r²SCAN run on Mn2Al5Ge5 (space group Cmcm, orthorhombic) finished: largest spin moment within a sphere = 2.98 μB, best other order less best altermagnet = -185 meV per magnetic atom
r²SCAN run on Ba3CoON2 (space group P4/mmm, tetragonal) finished: largest spin moment within a sphere = 2.03 μB
r²SCAN run on Y2CrS4 (space group Pca21) finished: largest spin moment within a sphere = 3.42 μB, mean spin splitting in the top 1 eV of filled states = 0.003 eV, mean spin splitting in the bottom 1 eV of empty states = 0.006 eV, best other order less best altermagnet = 0.8 meV per magnetic atom
r²SCAN run on Ta3VS6 (space group P6322) finished: largest spin moment within a sphere = 1.84 μB, best other order less best altermagnet = -3.2 meV per magnetic atom
r²SCAN run on Ta2MnFe (space group Fm-3m, cubic) finished: largest spin moment within a sphere = 1.54 μB
r²SCAN run on Sc2Co12Si7 (space group P-6, hexagonal) finished: largest spin moment within a sphere = 1.17 μB
r²SCAN run on MgAlCrS4 (space group Imma, orthorhombic) finished: largest spin moment within a sphere = 2.78 μB, best other order less best altermagnet = -30 meV per magnetic atom
r2SCAN+U run on Ag2Co2F7 (space group I41/amd, tetragonal) finished: largest spin moment within a sphere = 2.80 μB, mean spin splitting in the top 1 eV of filled states = 0.025 eV, mean spin splitting in the bottom 1 eV of empty states = 0.031 eV, largest spin polarisation of a current = 27 %, best other order less best altermagnet = 6.4 meV per magnetic atom
r2SCAN+U run on Ra2UO4 (space group Pbam, orthorhombic) finished: largest spin moment within a sphere = 1.62 μB, best other order less best altermagnet = -0.5 meV per magnetic atom
r2SCAN+U run on Na2SrU2O7 (space group I4/mmm, tetragonal) finished: largest spin moment within a sphere = 0.87 μB
r²SCAN run on TiCoRhGa (space group F-43m, cubic) finished: largest spin moment within a sphere = 1.42 μB
r²SCAN run on HfCrZn11 (space group C2/m, monoclinic) finished: largest spin moment within a sphere = 3.22 μB
r²SCAN run on FeIr2 (space group Cmcm, orthorhombic) finished: largest spin moment within a sphere = 3.04 μB
r2SCAN+rVV10 run on C2H8Br3CuNO (space group P-1, triclinic) finished: largest spin moment within a sphere = 0.50 μB
r2SCAN+rVV10 run on LaMnInSe3 (space group Cmcm, orthorhombic) finished: largest spin moment within a sphere = 4.13 μB
r2SCAN+U run on MnIrO4 (space group P21/c) finished: largest spin moment within a sphere = 2.64 μB, mean spin splitting in the top 1 eV of filled states = 0.145 eV, mean spin splitting in the bottom 1 eV of empty states = 0.10 eV, largest spin polarisation of a current = 71 %, best other order less best altermagnet = 2.3 meV per magnetic atom
r2SCAN+U+rVV10 run on CsNaCoCl4 (space group P21/m, monoclinic) finished: largest spin moment within a sphere = 2.56 μB
r2SCAN+U run on CsCoF3 (space group C2/m, monoclinic) finished: largest spin moment within a sphere = 2.64 μB
r2SCAN+U run on Cu4O(AsO4)2 (space group P-1) finished: largest spin moment within a sphere = 0.73 μB
r²SCAN run on plutonium diboride (space group P6/mmm, hexagonal) finished: largest spin moment within a sphere = 4.21 μB
r²SCAN run on Mn3As (space group Cmcm, orthorhombic) finished: largest spin moment within a sphere = 4.00 μB
r²SCAN run on Cu3O3F (space group P-1, triclinic) finished: largest spin moment within a sphere = 0.54 μB
r2SCAN+U run on Li2NiCl4 (space group Cmmm) finished: largest spin moment within a sphere = 1.68 μB
r²SCAN run on Mn2WGe (space group I4/mmm, tetragonal) finished: largest spin moment within a sphere = 3.33 μB